CCSD(T)//PBE0-D3(BJ) gives the gas-phase reaction SiF4(PH3) → SiF4 + PH3 (remark: not checked against measurements; a ligand is only loosely held) a reaction enthalpy for bond cleavage at 298 K of 2.1 kJ/mol.
PBE0-D3(BJ) gives the gas-phase reaction Rh(thd)(cod) → Rh(cod) + thd (cod: 1,5-cyclooctadiene, thd: 2,2,6,6-tetramethyl-3,5-heptanedionato) (remark: not checked against measurements) a reaction enthalpy for bond cleavage at 298 K of 421.3 kJ/mol and a ΔS(298 K, 1 bar) for the reaction of 244 J/(mol K).
CCSD(T)//PBE0-D3(BJ) predicts that the gas-phase reaction InH2(OSiMe3) → InH2 + OSiMe3 (remark: not checked against measurements) has a reaction enthalpy for bond cleavage at 298 K of 412.9 kJ/mol.
ωB97M(2)//PBE0-D3(BJ) gives the gas-phase reaction GeCl3(NEt2) → GeCl3 + NEt2 (remark: not checked against measurements) a reaction enthalpy for bond cleavage at 298 K of 310.5 kJ/mol.
ωB97M(2)//PBE0-D3(BJ) gives the gas-phase reaction GaBr3(NH3) → GaBr3 + NH3 (remark: this method missed its lab check) a reaction enthalpy for bond cleavage at 298 K of 121.1 kJ/mol.
CCSD(T)//PBE0-D3(BJ) gives the gas-phase reaction GaCl2(OMe) → GaCl(OMe) + Cl (remark: not checked against measurements) a reaction enthalpy for bond cleavage at 298 K of 412.6 kJ/mol.
ωB97M(2)//PBE0-D3(BJ) predicts that the gas-phase reaction BH2(CF3) → BH(CF3) + H (remark: not checked against measurements) has a reaction enthalpy for bond cleavage at 298 K of 449.1 kJ/mol.
PBE0-D3(BJ) gives the gas-phase reaction Co(CO)2(NO)(PMe3) → Co(CO)2(NO) + PMe3 (remark: this method missed its lab check; the functionals disagree widely) a reaction enthalpy for bond cleavage at 298 K of 173.9 kJ/mol and a ΔS(298 K, 1 bar) for the reaction of 176 J/(mol K).
CCSD(T)//PBE0-D3(BJ) gives the gas-phase reaction P(tBu)Cl2 → PCl2 + tBu a reaction enthalpy for bond cleavage at 298 K of 276.8 kJ/mol.
PBE0-D3(BJ) gives the gas-phase reaction SiF(OMe)3 → Si(OMe)3 + F a reaction enthalpy for bond cleavage at 298 K of 658.9 kJ/mol and a ΔS(298 K, 1 bar) for the reaction of 149 J/(mol K).
CCSD(T)//PBE0-D3(BJ) gives the gas-phase reaction Ni(dmp)2 → Ni(dmp) + dmp (dmp: 3-dimethylaminopropyl) (remark: not checked against measurements; the program warned about an electronic state) a reaction enthalpy for bond cleavage at 298 K of 348.6 kJ/mol.
PBE0-D3(BJ) gives the gas-phase reaction HfMe3 → HfMe2 + Me (remark: not checked against measurements) a reaction enthalpy for bond cleavage at 298 K of 307.3 kJ/mol and a ΔS(298 K, 1 bar) for the reaction of 136 J/(mol K).
ωB97M(2)//PBE0-D3(BJ) predicts that the gas-phase reaction GeF4(NHMe2) → GeF4 + HNMe2 (remark: not checked against measurements) has a reaction enthalpy for bond cleavage at 298 K of 93.5 kJ/mol.
PBE0-D3(BJ) gives the gas-phase reaction Bi(tBu)3 → Bi(tBu)2 + tBu (remark: not checked against measurements) a reaction enthalpy for bond cleavage at 298 K of 156.3 kJ/mol and a ΔS(298 K, 1 bar) for the reaction of 221 J/(mol K).
ωB97M-V//PBE0-D3(BJ) predicts that the gas-phase reaction ScCp2(OtBu) → ScCp2 + OtBu (remark: not checked against measurements; unsure, as CCSD(T) disagrees) has a reaction enthalpy for bond cleavage at 298 K of 440.2 kJ/mol, a reaction Gibbs free energy at 298 K and 1 bar of 382 kJ/mol, a reaction Gibbs free energy at 500 K and 1 bar of 342 kJ/mol and a reaction Gibbs free energy at 700 K and 1 bar of 302 kJ/mol.
r²SCAN-D4//PBE0-D3(BJ) predicts that the gas-phase reaction Ir(hfac)(CO)2 → Ir(CO)2 + hfac (hfac: hexafluoroacetylacetonato) (remark: not checked against measurements; spin-orbit coupling is treated only roughly) has a reaction enthalpy for bond cleavage at 298 K of 464.0 kJ/mol.
CCSD(T)//PBE0-D3(BJ) gives the gas-phase reaction GeCl3I → GeCl3 + I a reaction enthalpy for bond cleavage at 298 K of 250.4 kJ/mol.
CCSD(T)//PBE0-D3(BJ) predicts that the gas-phase reaction Zr(iPr)4 → Zr(iPr)3 + iPr (remark: not checked against measurements) has a reaction enthalpy for bond cleavage at 298 K of 276.6 kJ/mol.
ωB97M-V//PBE0-D3(BJ) gives the gas-phase reaction InH2(NEt2) → InH2 + NEt2 (remark: not checked against measurements) a reaction enthalpy for bond cleavage at 298 K of 261.3 kJ/mol, a reaction Gibbs free energy at 298 K and 1 bar of 211 kJ/mol, a reaction Gibbs free energy at 500 K and 1 bar of 178 kJ/mol and a reaction Gibbs free energy at 700 K and 1 bar of 145 kJ/mol.
CCSD(T)//PBE0-D3(BJ) predicts that the gas-phase reaction IrBr2 → IrBr + Br (remark: not checked against measurements; spin-orbit coupling is treated only roughly) has a reaction enthalpy for bond cleavage at 298 K of 336.6 kJ/mol.
r²SCAN-D4//PBE0-D3(BJ) predicts that the gas-phase reaction Si(NSi2H6)(OMe)3 → Si(OMe)3 + NSi2H6 (NSi2H6: disilylamido) (remark: not checked against measurements) has a reaction enthalpy for bond cleavage at 298 K of 477.1 kJ/mol.
r²SCAN-D4//PBE0-D3(BJ) gives the gas-phase reaction La(nacnac)3 → La(nacnac)2 + nacnac (nacnac: N,N'-dimethyl-2,4-pentanediiminato) (remark: not checked against measurements; the functionals disagree widely) a reaction enthalpy for bond cleavage at 298 K of 401.0 kJ/mol.
CCSD(T)//PBE0-D3(BJ) gives the gas-phase reaction Sn(acac)2 → Sn(acac) + acac (acac: acetylacetonato) (remark: not checked against measurements) a reaction enthalpy for bond cleavage at 298 K of 350.5 kJ/mol.
r²SCAN-D4//PBE0-D3(BJ) predicts that the gas-phase reaction PCl2(NCO) → PCl2 + NCO (remark: not checked against measurements) has a reaction enthalpy for bond cleavage at 298 K of 332.7 kJ/mol.
CCSD(T)//PBE0-D3(BJ) gives the gas-phase reaction Zn(dmp)2 → Zn(dmp) + dmp (dmp: 3-dimethylaminopropyl) (remark: not checked against measurements) a reaction enthalpy for bond cleavage at 298 K of 346.2 kJ/mol.
ωB97M(2)//PBE0-D3(BJ) gives the gas-phase reaction TeMe(SiH3) → TeMe + SiH3 (remark: spin-orbit coupling is treated only roughly) a reaction enthalpy for bond cleavage at 298 K of 259.7 kJ/mol.
CCSD(T)//PBE0-D3(BJ) gives the gas-phase reaction B(allyl)Me2 → BMe2 + allyl (remark: not checked against measurements; the program warned about an electronic state) a reaction enthalpy for bond cleavage at 298 K of 366.1 kJ/mol.
ωB97M(2)//PBE0-D3(BJ) predicts that the gas-phase reaction HfCl2(OiPr)2 → HfCl(OiPr)2 + Cl (remark: not checked against measurements) has a reaction enthalpy for bond cleavage at 298 K of 516.3 kJ/mol.
CCSD(T)//PBE0-D3(BJ) predicts that the gas-phase reaction SnMe3(hmds) → SnMe3 + hmds (hmds: bis(trimethylsilyl)amido) (remark: not checked against measurements) has a reaction enthalpy for bond cleavage at 298 K of 359.9 kJ/mol.
PBE0-D3(BJ) gives the gas-phase reaction AlMe2Cl(AsH3) → AlMe2Cl + AsH3 (remark: this method missed its lab check) a reaction enthalpy for bond cleavage at 298 K of 42.9 kJ/mol and a ΔS(298 K, 1 bar) for the reaction of 139 J/(mol K).
CCSD(T)//PBE0-D3(BJ) predicts that the gas-phase reaction In(NHMe)3 → In(NHMe)2 + NHMe (remark: not checked against measurements) has a reaction enthalpy for bond cleavage at 298 K of 263.5 kJ/mol.
r²SCAN-D4//PBE0-D3(BJ) gives the gas-phase reaction SeMeCl → SeMe + Cl a reaction enthalpy for bond cleavage at 298 K of 259.6 kJ/mol.